First-principles data

optB88-vdW//rev-vdW-DF2 run on CH3CH2CH2CH3 on the (110) surface of molybdenum (remark: the same calculation in rev-vdW-DF2 missed its lab check on binding energies) finished: harmonic free energy of adsorption at 10 Pa (200 °C) = 0.54 eV, harmonic free energy of adsorption at 10 Pa (300 °C) = 0.77 eV, harmonic free energy of adsorption at 10 Pa (400 °C) = 1.00 eV
RPBE//rev-vdW-DF2 run on WBr4/t-WSi2(112) (Si-terminated) (remark: the same calculation in rev-vdW-DF2 missed its lab check on binding energies; the surface itself rearranges) finished: harmonic free energy of adsorption at 10 Pa (200 °C) = -0.04 eV, harmonic free energy of adsorption at 10 Pa (300 °C) = 0.25 eV, harmonic free energy of adsorption at 10 Pa (400 °C) = 0.53 eV
optB88-vdW//rev-vdW-DF2 run on cyclo[CH2CH2CH2CH2CH2] adsorbed on Co/Si-terminated CoSi(100) (remark: the same calculation in rev-vdW-DF2 missed its lab check on binding energies) finished: harmonic free energy of adsorption at 10 Pa (200 °C) = 0.46 eV, harmonic free energy of adsorption at 10 Pa (300 °C) = 0.70 eV, harmonic free energy of adsorption at 10 Pa (400 °C) = 0.93 eV
optB88-vdW//rev-vdW-DF2 run on HiPr-amd adsorbed on Al-terminated θ-CuAl2(001), HiPr-amd: N,N'-diisopropylacetamidine (remark: the same calculation in rev-vdW-DF2 missed its lab check on binding energies) finished: harmonic free energy of adsorption at 10 Pa (200 °C) = -0.36 eV, harmonic free energy of adsorption at 10 Pa (300 °C) = -0.02 eV, harmonic free energy of adsorption at 10 Pa (400 °C) = 0.32 eV
r2SCAN+rVV10//rev-vdW-DF2 run on HCN(ads) on NiAl(110) with Al/Ni termination (remark: the same calculation in rev-vdW-DF2 missed its lab check on binding energies) finished: harmonic free energy of adsorption at 10 Pa (200 °C) = -0.29 eV, harmonic free energy of adsorption at 10 Pa (300 °C) = -0.04 eV, harmonic free energy of adsorption at 10 Pa (400 °C) = 0.21 eV
RPBE//rev-vdW-DF2 run on RuF4 on the (0001) surface of ruthenium (remark: the same calculation in rev-vdW-DF2 missed its lab check on binding energies; some starts fell apart, so it may be short-lived) finished: harmonic free energy of adsorption at 10 Pa (200 °C) = -0.99 eV, harmonic free energy of adsorption at 10 Pa (300 °C) = -0.70 eV, harmonic free energy of adsorption at 10 Pa (400 °C) = -0.42 eV
optB88-vdW//rev-vdW-DF2 run on CH2CCH2 adsorbed on Al/Rh-terminated RhAl(110) (remark: the same calculation in rev-vdW-DF2 missed its lab check on binding energies) finished: harmonic free energy of adsorption at 10 Pa (200 °C) = -0.24 eV, harmonic free energy of adsorption at 10 Pa (300 °C) = 0.03 eV, harmonic free energy of adsorption at 10 Pa (400 °C) = 0.30 eV
r2SCAN+rVV10//rev-vdW-DF2 run on CO adspecies on the Si termination of C54 TiSi2(111) (remark: the same calculation in rev-vdW-DF2 missed its lab check on binding energies) finished: harmonic free energy of adsorption at 10 Pa (200 °C) = -0.22 eV, harmonic free energy of adsorption at 10 Pa (300 °C) = 0.01 eV, harmonic free energy of adsorption at 10 Pa (400 °C) = 0.24 eV